r2SCAN+rVV10//rev-vdW-DF2 predicts that SiHCl3 adsorbed on the Si-terminated NiSi2(111) surface (remark: the same calculation in rev-vdW-DF2 missed its lab check) has an adsorption energy (negative if bound) of -0.41 eV and a formation energy (against HCl(g), SiH4(g) and H2(g)) of -2.94 eV.
r2SCAN meta-GGA predicts that SiO2 [P3_121] (α-quartz structure, uniaxial tension along [10-1-1], all other stress components relaxed) (remark: the indices depend on the axes' setting, which may be turned 180° about c from the usual one) has a transverse strain (perpendicular to the load and to [-12-10], at 1% tensile strain) of 0.1 %, a transverse strain (perpendicular to the load and to [-12-10], at 2.5% tensile strain) of 0.2 %, a transverse strain (perpendicular to the load and to [-12-10], at 3.8% tensile strain) of 0.1 %, a transverse strain (perpendicular to the load and to [-12-10], at 4.4% tensile strain) of -0.1 % and a transverse strain (perpendicular to the load and to [-12-10], at 4.7% tensile strain) of -0.2 %.
PW6B95-D3(BJ)//ωB97X-D3(BJ) gives gaseous IrO(C2H4)Cp an energy of the triplet relative to the singlet of 7.7 kJ/mol.
r2SCAN meta-GGA predicts that an In atom (neighbours O at 2.16, 2.16, 2.16, 2.18, 2.27 and 2.38 Å; nearest metal Ga at 2.97 Å; 2.6 Å from the defect) at interstitial H (charge +1; as a hydroxyl; nearest metals In at 2.6 Å, In at 2.7 Å, Zn at 2.7 Å, Zn at 2.8 Å and Zn at 3.0 Å) in amorphous InGaZnO_x (In/Ga/Zn molar ratio 2/1/2) (remark: such values missed their lab check, which had only other elements; a learned potential made the glass) has a quadrupole coupling C_Q of ¹¹⁵In of -136 MHz and a field-gradient asymmetry η of 0.73.
RPA+rSE@PBEsol//r2SCAN+rVV10 predicts that SiMe3Cl adsorbed on hydroxylated monoclinic ZrO2(-111), with 4.5 bridging OH per nm² (molecularly adsorbed at 0.75 per nm²) (remark: not checked against measurements; at best metastable, as a reacted form is lower in r2SCAN+rVV10) has an adsorption energy (negative if bound) of -0.68 eV.
transition-state theory on rev-vdW-DF2//r2SCAN+rVV10 gives the ligand transfer F* + BCl3 → Cl* + BFCl2, which hands Cl to a top Al atom (originally bonded to 6 F) on 6-fold site of α-AlF3(01-12) (surface area of 1.92 nm² per cell) (remark: r2SCAN+rVV10 missed its lab check on barriers; a lower path may exist; a more strongly bound state lies off this path) a log10 of the rate constant of crossing the barrier in s⁻¹ (from the adsorbed state, 150 °C) of 3.3, a log10 of the rate constant of crossing the barrier in s⁻¹ (from the adsorbed state, 250 °C) of 5.1 and a log10 of the rate constant of crossing the barrier in s⁻¹ (from the adsorbed state, 350 °C) of 6.3.
PBEsol + Kubo-Greenwood predicts that non-crystalline Rh80C20 (melt-quenched, static structure) (remark: the same calculation in r2SCAN missed its lab check on glasses; some light atoms bonded to each other; not fully relaxed; a learned potential made the glass) has a residual resistivity of 84.6 μΩ cm.
rev-vdW-DF2//r2SCAN+rVV10 gives the reaction O-[C3H9Si]* + MoCl5 → O-MoCl4* + [C3H9Si]Cl at a full inhibitor layer of (dimethylamino)trimethylsilane (bound by SiMe3(NMe2) + H* → SiC3H9* + C2H7N; 2.7 per nm²), less one molecule per cell, on a-WO3 with 4.1 OH/nm² (W native oxide model) (A = 1.46 nm² per cell) (remark: not checked against measurements; one patch of a glass that a learned potential made; other bonds change too) a reaction energy (from the separated reactants to the separated products) of 0.76 eV.
HSE06 hybrid DFT gives Vac_N–O_N in w-AlN (charge -1, spin 1/2, about Cs symmetry, nucleus: Al with 4 N at 1.88 to 1.91 Å, 3.44 Å from the atom with the most spin, mean of 2 alike) (remark: the isotropic part lacks core polarization) a principal ²⁷Al hyperfine value (smallest in size) of 14.6 MHz, a principal ²⁷Al hyperfine value (middle in size) of 14.7 MHz and a principal ²⁷Al hyperfine value (largest in size) of 18.0 MHz.
r2SCAN on HSE06 geometries predicts that the Vac_O defect in α-Al2O3 [R-3c] (charge +1, spin 1/2, about C2 symmetry, nucleus: O with 4 Al at 1.83 to 2.02 Å, 3.48 Å from the atom with the most spin, mean of 2 alike) (remark: in a test radical the isotropic part was over 25% off the all-electron value) has an isotropic ¹⁷O hyperfine coupling a of -12.3 MHz and an axial ¹⁷O hyperfine coupling b (A∥ = a + 2b) of -2.73 MHz.
optB88-vdW//r2SCAN+rVV10 gives the reaction RuO4 → RuO3* + O* at a full inhibitor layer of N,N-dimethylaniline (bound by PhNMe2 → C8H10N* + ½ H2; 1.9 per nm²) on bare Ru(0001) slab (A = 1.57 nm² per cell) (remark: not checked against measurements; from a constrained structure, not a true saddle; other bonds change too; the inhibitors move aside, over an unknown barrier) a transition-state energy (relative to the separated reactants) of -2.38 eV and a shift of the transition-state energy by the inhibitor (inhibited less uninhibited surface, each at its best site) of 2.18 eV.
rev-vdW-DF2 gives Al/Co-terminated CoAl(110) with adsorbed CCCCC (remark: this method missed its lab check) a formation energy (against CH4(g) and H2(g)) of 8.32 eV.
r2SCAN+rVV10 predicts that adsorbed Cu cluster of size n = 5 on Si(111) whose top Si atoms each carry one H (most favorable adsorption geometry found, cluster unreacted with the surface) (remark: this method missed its lab check; a larger cell may hold a lower, longer shape; rests on an intact structure that is metastable against reacting with the surface) has an energy per atom relative to the bulk metal of 1.54 eV, a binding energy per atom against free atoms (positive if bound) of 2.60 eV and an energy to split into adsorbed clusters of 3 and 2 atoms of 1.86 eV.
LAK on r2SCAN geometries predicts that an O atom (bonded to 2 Ga and 1 Zn; 2.56 Å from the defect) at interstitial H (charge -1; as H on metal; nearest metals Ga at 1.5 Å, Ga at 2.8 Å, Zn at 3.0 Å, Ga at 3.1 Å and Zn at 3.7 Å) in InGaZnO4 in a low-density amorphous state at 5.24 g/cm³ (remark: such values missed their lab check; a learned potential made the glass; usually not the lowest form at this charge) has a quadrupole coupling C_Q of ¹⁷O of 4.70 MHz.
r2SCAN on HSE06 geometries predicts that H_i–Vac_C in cubic diamond (C) (charge -1, spin 1, about C3v symmetry, nucleus: C with 4 C at 1.53 to 1.54 Å, 2.43 Å from the atom with the most spin, mean of 3 alike) (remark: in a test radical the isotropic part was over 25% off the all-electron value) has an isotropic ¹³C hyperfine coupling a of 14.4 MHz and an axial ¹³C hyperfine coupling b (A∥ = a + 2b) of 1.92 MHz.
ωB97M-V/SMD//B3LYP-D4 gives the wet chemical oxidation of the Si-Si bond in silicon (cluster model Si(SiH3)2(OH)-SiH3) by aqueous HO2⁻ (2 more waters included explicitly, 1 mol dm⁻³ etchant, oxidation proceeds stepwise) (remark: this method missed its lab check; the change with temperature is unreliable) a Gibbs energy barrier at 80 °C (largest rise from the reactants or any minimum reached first) of 28.1 kJ/mol and a log10 of the Eyring rate per bond in s⁻¹ (80 °C, 1 mol/L of etchant) of 8.7.
r2SCAN+rVV10//rev-vdW-DF2 gives Cl atom transfer from adsorbed CoCl2 to the Si-terminated CoSi2(111) surface, leaving CoCl* (remark: the same calculation in rev-vdW-DF2 missed its lab check) an activation barrier from the adsorbed reactant of 0.30 eV and an energy of the transition state relative to the gas-phase reactant of -2.69 eV.
DD-PBE0 on HSE06 geometries gives the N_i defect in HfZrO4 [Pc] (polar orthorhombic phase, Hf and Zr in alternate (001) planes, charge 0, spin 1/2, about C1 symmetry, nucleus: Hf with 6 O at 2.06 to 2.24 Å and 1 N at 2.11 Å, 2.11 Å from the atom with the most spin) a net spin on the atom (in its Voronoi cell) of 0.005 electrons.
optB88-vdW on rev-vdW-DF2 geometries gives an ordered monolayer of the phosphonic acid C12H27O3P (R-PO(OH)2 → RPO3H* + ½ H2, R = dodecyl) on bare Ta(110) (remark: this kind of calculation missed its lab check) a packing density with the lowest energy per molecule (out of 3.72, 4.35 and 5.21) of 4.35 molecules/nm².
HSE06 hybrid DFT gives the Vac_O defect in β-Ga2O3 (O site with Ga coordination number 4 and average bond distance 2.01 Å, supercell moment 0 μB for charge +2, 1 μB for charge +1, metastable atomic arrangement for charge +1) (remark: one charge is never the lowest (negative U)) a mass-weighted displacement ΔQ between the charge states (+2/+1) of 2.80 amu^½ Å and a largest displacement of an atom between the charge states (+2/+1) of 0.16 Å.
r2SCAN meta-GGA predicts that H at the Σ11 (113)[1-10] STGB in bcc Mo (1 solute atom per 0.99 nm²) (remark: this method missed its lab check) has a segregation energy from an interstitial site in bulk Mo (negative if bound) (most stable site) of -0.93 eV.
r2SCAN+rVV10 predicts that the ligand transfer F* + BCl3 → Cl* + BFCl2, which hands Cl to a top Ca atom (originally bonded to 7 F) on (111) facet of CaF2 (surface area of 1.52 nm² per cell) (remark: not checked against measurements) has an adsorption energy before reaction (negative if bound) of -1.36 eV, a reaction energy (from the separated reactants to the separated products) of -0.80 eV, a reaction energy (from the separated reactants to the adsorbed products, before desorption) of -1.14 eV and a desorption energy of the gaseous product of 0.35 eV.
r2SCAN-D4/SMD//B3LYP-D4 predicts that aqueous-phase scission of the silicon–oxygen bond in SiF3-OSi(OH)2F (a molecular model for SiO2) by HF (3 added explicit waters, c(etchant) = 1 mol/L, along the associative path) (remark: this method missed its lab check) has a Gibbs energy of the reactant complex relative to the separated reactants (25 °C) of 9.3 kJ/mol, a Gibbs energy of the first transition state relative to the separated reactants (Si-F forms and H transfer, 25 °C) of 15.4 kJ/mol, a Gibbs energy of the first intermediate relative to the separated reactants (adduct, 25 °C) of -12.1 kJ/mol, a Gibbs energy of the second transition state relative to the separated reactants (Si-O forms and H transfer, 25 °C) of 4.7 kJ/mol, a Gibbs energy of the second intermediate relative to the separated reactants (adduct, 25 °C) of -1.7 kJ/mol and a Gibbs energy of the third intermediate relative to the separated reactants (adduct, 25 °C) of -6.9 kJ/mol.
r2SCAN meta-GGA predicts that an O atom (bonded to 1 Ga and 2 Zn; 3.59 Å from the defect) at interstitial H (charge +1; as a hydroxyl; nearest metals Zn at 2.4 Å, Ga at 2.6 Å, Ga at 2.6 Å, Zn at 2.8 Å and Zn at 2.8 Å) in amorphous Ga-Zn oxide (Ga:Zn = 5:1) (remark: not checked against measurements; a learned potential made the glass; without the cell's charged background, about 0.2 eV higher per unit of positive charge; with the core hole its sign may differ) has an initial-state O 1s binding-energy shift (relative to its element's mean in the defect-free film) of -0.16 eV and an initial-state O 1s binding-energy shift (relative to the same atom without the defect) of 0.35 eV.
r2SCAN+rVV10 predicts that Ba-doped polar orthorhombic HfO2 (Pca2₁) with Ba on 3.12% of cation sites and charge-compensating vacancies on 1.56% of O sites (mechanically free, single Hf31BaO63 SQS, monodomain, long axis as 1, polarization as 3, sign of P taken from the fluorite reference) has a clamped-ion piezoelectric constant e33 of 0.58 C/m², an internal-strain part of the piezoelectric constant e33 of -1.99 C/m² and a clamped-ion elastic constant C33 of 438 GPa.
RPBE + dilute-defect thermodynamics predicts that the Vac_Al defect in Ni5Al3 [Cmmm] (mult. 2, site sym. mmm, cell with a < b) (remark: the same calculation in r2SCAN missed its lab check on diffusion in compounds) has an effective (Arrhenius) formation energy at 300 °C (stoichiometric crystal) of 1.33 eV, an effective (Arrhenius) formation energy at 300 °C (0.2 at.% excess Al) of 1.59 eV and an effective (Arrhenius) formation energy at 300 °C (0.2 at.% excess Ni) of 1.07 eV.
r2SCAN meta-GGA gives anti-CdI2-type Ti2O [P-3m1] (r2SCAN structure) a mean Fermi velocity of 4.76 ×10⁵ m/s.
ωB97M-V//ωB97X-D3(BJ) predicts that dissociative electron attachment to gas-phase Mo(NH2)3 producing Mo(NH2)2⁻ and NH2 (remark: not checked against measurements) has a thermochemical threshold energy at 0 K of 3.06 eV.
harmonic transition-state theory on optB88-vdW//rev-vdW-DF2 gives CH3Cl* → CH3* + Cl* on the Si-terminated tetragonal MoSi2(112) surface (remark: the same calculation in rev-vdW-DF2 missed its lab check on barriers) a log10 of the forward rate constant in s⁻¹ (200 °C) of 5.9, a log10 of the forward rate constant in s⁻¹ (300 °C) of 6.9, a log10 of the forward rate constant in s⁻¹ (400 °C) of 7.7, a log10 of the backward rate constant in s⁻¹ (300 °C, per site at unit coverages) of -13.2 and a log10 of the reaction probability per collision from the gas (300 °C) of -4.3.
ωB97M-V//ωB97X-D3(BJ) gives the gas-phase ligand exchange MoOF4 + SiH(CH3)3 → MoH(O)F3 + SiF(CH3)3 (remark: not checked against measurements) a reaction enthalpy at 298 K of -48.1 kJ/mol, a Gibbs energy of reaction at 100 °C and 1 bar of -54.2 kJ/mol, a Gibbs energy of reaction at 200 °C and 1 bar of -55.9 kJ/mol, a Gibbs energy of reaction at 300 °C and 1 bar of -57.7 kJ/mol and a Gibbs energy of reaction at 400 °C and 1 bar of -59.5 kJ/mol.
RPBE ΔSCF on r2SCAN+rVV10 geometries gives a C atom (bonded to 2 H and 2 C) of intact adsorbed CpH on Ir(111) (clean surface) (surface coverage 0.98 nm⁻²) (remark: not checked against measurements) a core-level C 1s binding-energy shift (relative to C bonded to 2 H and 2 C in gaseous CpH, after adding the adsorbate-free surface's work function) of -1.51 eV.
ωB97M-V with measured sublimation enthalpies and rev-vdW-DF2's formation energy of the solid gives the reaction 2 Ni(CH2CHCH2)Cp(g) + 1/2 Si2Cl6(g) + 7/2 H2(g) → Ni2Si(s) + 2 CpH(g) + 2 CH3CHCH2(g) + 3 HCl(g) (remark: this method missed its lab check) a reaction enthalpy at 298 K of -2.60 eV.